Simulation summary

ordered CsBaAs₀.₅Sb₀.₅ (space group No. 99) / SevenNet-0 (machine-learned potential) (remark: doubtful: it relaxed to a cell whose proportions differ from the given one's by over 8%; without LO-TO splitting) / highest optical phonon frequency at Γ 102 cm^-1
PbFCl-type LaSF, under biaxial strain of +1% in the (001) plane, other dimensions fixed / PBEsol / orientationally averaged effective hole mass (harmonic average) 1.102 m_0 / strain energy Es 2.609 meV/atom / mean biaxial stress (tension positive) 2.225 GPa
Y₃GeS₂ (space group No. 15) / vdW-DF3-opt2 / density of states within about 0.4 eV of the Fermi energy 0.284 states/eV per atom
Fe₂Co (space group No. 164), under biaxial strain of +2.4% in the (0001) plane, other dimensions fixed / HSE06 / density of states within about 0.2 eV of the Fermi energy 0.340 states/eV per atom / spin polarization ratio near the Fermi energy -36.52 % / maximum spin magnetic moment on a single atom 3.050 μB
Ta3W2 (space group I4/mmm) / HSE06 / mean atomic volume 17.1 Å3/atom
LiAuCl₂ (space group No. 166) / HSE06 / mean atomic volume 22.5 Å3/atom
Y3Mn4Ge4 (space group Immm) / vdW-DF2 / net magnetic moment μ 0.99 Bohr magnetons per atom
Cd₃PbS₂Te₂ (space group No. 160) / PBEsol (remark: without LO-TO splitting) / highest optical phonon frequency at Γ 251 cm^-1